Simulation summary

Compound; Theory; Remark; ΔrH(298 K) [kJ mol⁻¹]; Molar reaction entropy Δ_rS_m at 298 K and 1 bar [J/(mol K)]
gas-phase reaction TeH(NHMe) → Te + MeNH2; PBE0-D3(BJ); "not checked against measurements; spin-orbit coupling is treated only roughly"; 56.3; 114